r²SCAN + SOC gives orthorhombic Ir5CoNb2 (Amm2, orthorhombic) a m_orb(Co) for M ∥ c of 0.050 Bohr magnetons and a Co orbital moment for magnetization along the b axis of 0.040 Bohr magnetons.
r²SCAN + SOC predicts that FeRh4Ge2 (R-3m) has a m_orb(Fe) for M ∥ c of 0.058 Bohr magnetons and a Fe orbital magnetic moment (spin quantization axis along a) of 0.051 Bohr magnetons.
r²SCAN + SOC predicts that tetragonal NiMnYSi2 (I-4m2, tetragonal) has a m_orb(Mn) for M ∥ c of 0.014 Bohr magnetons and a Mn orbital magnetic moment (spin quantization axis along a) of 0.017 Bohr magnetons.
r²SCAN + SOC gives ZrNi2Rh (P4/mmm) a Rh orbital magnetic moment (spin quantization axis along a) of 0.013 Bohr magnetons.
r²SCAN + SOC gives cubic GaCuNiCo (F-43m, cubic) a Ga orbital moment for magnetization along [1 −1 1] of -0.002 Bohr magnetons and a Ga orbital moment for magnetization along [110] of 0.001 Bohr magnetons.
r²SCAN + SOC gives CrFeRu2 (P4/mmm) a m_orb(Fe) for M ∥ c of 0.056 Bohr magnetons, a m_orb(Ru) for M ∥ c of 0.029 Bohr magnetons, a Fe orbital magnetic moment (spin quantization axis along a) of 0.065 Bohr magnetons and a Ru orbital magnetic moment (spin quantization axis along a) of 0.019 Bohr magnetons.
r²SCAN + SOC gives CaBi2MnO6 (R3) an orbital magnetic moment of manganese with spins along [−0.50 1 0.08] of -0.022 Bohr magnetons and an orbital magnetic moment of manganese with spins along [1 0.94 −0.34] of -0.021 Bohr magnetons.
r²SCAN + SOC gives tetragonal MnMg6CaO8 (P4/mmm, tetragonal) a m_orb(Mn) for M ∥ c of 0.003 Bohr magnetons and a Mn orbital magnetic moment (spin quantization axis along a) of 0.003 Bohr magnetons.
r²SCAN + SOC gives Rh2CoSn (I4/mmm) a m_orb(Rh) for M ∥ c of 0.014 Bohr magnetons and a Rh orbital magnetic moment (spin quantization axis along a) of 0.021 Bohr magnetons.
r²SCAN + SOC gives orthorhombic IrCo6Fe5 (Cmmm, orthorhombic) an Ir orbital magnetic moment (spin quantization axis along a) of 0.188 Bohr magnetons and a m_orb(Ir) for M ∥ c of 0.179 Bohr magnetons.
r²SCAN + SOC gives monoclinic RuSr2K3O6 (C2/m, monoclinic) a Ru orbital moment for magnetization along [103] of -0.017 Bohr magnetons and a Ru orbital moment for magnetization along the b axis of -0.016 Bohr magnetons.
r²SCAN + SOC gives rhombohedral Pt2PdRh (R-3m, rhombohedral) a m_orb(Rh) for M ∥ c of 0.068 Bohr magnetons, a m_orb(Pd) for M ∥ c of 0.036 Bohr magnetons, a m_orb(Pt) for M ∥ c of 0.076 Bohr magnetons, a Rh orbital magnetic moment (spin quantization axis along a) of 0.033 Bohr magnetons, a Pd orbital magnetic moment (spin quantization axis along a) of 0.009 Bohr magnetons and a Pt orbital magnetic moment (spin quantization axis along a) of 0.103 Bohr magnetons.
r²SCAN + SOC gives orthorhombic ZnPtNi14 (Amm2, orthorhombic) a m_orb(Pt) for M ∥ c of 0.056 Bohr magnetons and a Pt orbital magnetic moment (spin quantization axis along a) of 0.054 Bohr magnetons.
r²SCAN + SOC gives Mg2CrTi3S8 (R-3m) a m_orb(Cr) for M ∥ c of -0.019 Bohr magnetons, a m_orb(Ti) for M ∥ c of -0.020 Bohr magnetons and a Cr orbital magnetic moment (spin quantization axis along a) of -0.017 Bohr magnetons.
r²SCAN + SOC predicts that tetragonal CuRh2Ni9 (P4/mmm, tetragonal) has a m_orb(Rh) for M ∥ c of 0.070 Bohr magnetons, a m_orb(Cu) for M ∥ c of 0.001 Bohr magnetons, a Rh orbital magnetic moment (spin quantization axis along a) of 0.076 Bohr magnetons and a Cu orbital magnetic moment (spin quantization axis along a) of 0.002 Bohr magnetons.
r²SCAN + SOC predicts that tetragonal AgMnZr6 (I4/mmm, tetragonal) has a m_orb(Mn) for M ∥ c of 0.004 Bohr magnetons and a Mn orbital moment for magnetization along [1 −1 0] of -0.010 Bohr magnetons.
r²SCAN + SOC gives monoclinic FeHf2Ge (P21/m, monoclinic) an orbital magnetic moment of iron with spins along [1 0 −0.54] of 0.061 Bohr magnetons.
r²SCAN + SOC predicts that tetragonal ordered Hf0.5Ti1.5Mn (P4/mmm, tetragonal) has a m_orb(Hf) for M ∥ c of -0.025 Bohr magnetons, a m_orb(Mn) for M ∥ c of 0.004 Bohr magnetons and a Mn orbital magnetic moment (spin quantization axis along a) of 0.010 Bohr magnetons.
r²SCAN + SOC gives monoclinic Cu3Pd4Ni2 (C2/m, monoclinic) an orbital magnetic moment of nickel with spins along [1 0 −0.59] of 0.075 Bohr magnetons.
r²SCAN + SOC predicts that Ti2FeRhSb2 (R3m) has a m_orb(Fe) for M ∥ c of 0.056 Bohr magnetons and a Fe orbital magnetic moment (spin quantization axis along a) of 0.053 Bohr magnetons.
r²SCAN + SOC gives monoclinic Mn2Cr6V (C2/m, monoclinic) an orbital magnetic moment of manganese with spins along [1 0 −0.39] of 0.006 Bohr magnetons and a Mn orbital moment for magnetization along the b axis of 0.007 Bohr magnetons.
r²SCAN + SOC gives orthorhombic Ni3Co2La (Cmmm, orthorhombic) a La orbital magnetic moment (spin quantization axis along a) of -0.016 Bohr magnetons and a La orbital moment for magnetization along the b axis of -0.013 Bohr magnetons.
r²SCAN + SOC gives cubic CoFeTiGe (F-43m, cubic) a m_orb(Fe) for M ∥ c of 0.023 Bohr magnetons and a Fe orbital magnetic moment (spin quantization axis along a) of 0.026 Bohr magnetons.
r²SCAN + SOC gives tetragonal Al4NiFe2 (I4/mmm, tetragonal) a m_orb(Fe) for M ∥ c of 0.042 Bohr magnetons and a Fe orbital magnetic moment (spin quantization axis along a) of 0.041 Bohr magnetons.
r²SCAN + SOC predicts that MgMnRu2C (P4/mmm) has a Ru orbital magnetic moment (spin quantization axis along a) of 0.046 Bohr magnetons, a C orbital magnetic moment (spin quantization axis along a) of -0.004 Bohr magnetons, a m_orb(Mn) for M ∥ c of 0.027 Bohr magnetons, a m_orb(Ru) for M ∥ c of 0.022 Bohr magnetons and a m_orb(C) for M ∥ c of 0.000 Bohr magnetons.
r²SCAN + SOC gives tetragonal MoMn2Ge (I4/mmm, tetragonal) a m_orb(Mn) for M ∥ c of 0.010 Bohr magnetons and a Mn orbital magnetic moment (spin quantization axis along a) of 0.020 Bohr magnetons.
r²SCAN + SOC predicts that hexagonal Ga3Fe2Ti3 (P-62m, hexagonal) has a m_orb(Ti) for M ∥ c of -0.014 Bohr magnetons, a m_orb(Fe) for M ∥ c of 0.057 Bohr magnetons, a Ti orbital magnetic moment (spin quantization axis along a) of -0.012 Bohr magnetons and a Fe orbital magnetic moment (spin quantization axis along a) of 0.050 Bohr magnetons.
r²SCAN + SOC gives tetragonal In2CuRh4Cr (P4/mmm, tetragonal) a Cr orbital magnetic moment (spin quantization axis along a) of 0.006 Bohr magnetons, a Cr orbital moment for magnetization along the b axis of 0.007 Bohr magnetons and a Rh orbital moment for magnetization along the b axis of 0.016 Bohr magnetons.
r²SCAN + SOC predicts that MgMn2Se3 (Immm) has a Mn orbital magnetic moment (spin quantization axis along a) of 0.013 Bohr magnetons and an orbital magnetic moment of manganese with spins along [0 1 −0.41] of 0.013 Bohr magnetons.
r²SCAN + SOC predicts that NbFePt6 (P4/mmm) has a m_orb(Nb) for M ∥ c of 0.008 Bohr magnetons, a m_orb(Fe) for M ∥ c of 0.045 Bohr magnetons and a Fe orbital magnetic moment (spin quantization axis along a) of 0.048 Bohr magnetons.
r²SCAN + SOC gives Y2MnSe4 (Fd-3m) a Mn orbital moment for magnetization along [110] of 0.010 Bohr magnetons and a Mn orbital moment for magnetization along [1 −1 0] of 0.010 Bohr magnetons.
r²SCAN + SOC predicts that tetragonal CoMoTaTi (P4mm, tetragonal) has a m_orb(Ti) for M ∥ c of 0.006 Bohr magnetons, a m_orb(Ta) for M ∥ c of 0.015 Bohr magnetons, a Ti orbital magnetic moment (spin quantization axis along a) of -0.011 Bohr magnetons and a Ta orbital magnetic moment (spin quantization axis along a) of 0.003 Bohr magnetons.